| compound | symmetry | case | method | E − E(Cc ordering) [meV/atom] |
|---|---|---|---|---|
| SnSi2Ge3 | Cm, No. 8 | Imm2 order | GFN1-xTB (tight binding) | 2.749 |